Simulation summary

amorphous InGaZnO4 quenched at 270 K/ps, Ga atom (bonded to 4 O; 3.46 Å from the defect) at an O vacancy holding one H (charge -1; as H on metal; the missing O was bonded to 2 In and 1 Ga; nearest metals Ga at 1.6 Å, In at 2.1 Å, In at 2.7 Å, Ga at 3.5 Å and Ga at 3.6 Å); LAK on r2SCAN geometries (remark: such values missed their lab check; a learned potential made the glass; it may ionize in a larger cell; metals trap two of the electrons, and in HSE06 such forms are almost never as stable as charge +1); C_Q(⁷¹Ga): 12.9 MHz